Computed values

Crystal  Symmetry  Theory  Density of states N(E) averaged over approximately EF ± 0.4 eV [states/eV per atom]
Ti2WSi6  #21  PBEsol  0.304
Sr2TiNbO6  P4/mmm  LDA  0.211